Simulation summary

r2SCAN on HSE06 geometries predicts that a nearest-neighbor Cᵢ–Al_Si pair in 4H-SiC (4H polytype, charge 0, spin 1/2, on the quasi-cubic site of Si, about Cs symmetry, nucleus: C with 3 Si at 1.85 to 1.86 Å and 1 Al at 1.94 Å, 2.84 Å from the atom with the most spin, mean of 2 alike) (remark: in a test radical the isotropic part was over 25% off the all-electron value) has an isotropic ¹³C hyperfine coupling a of 13.1 MHz and an axial ¹³C hyperfine coupling b (A∥ = a + 2b) of 1.40 MHz.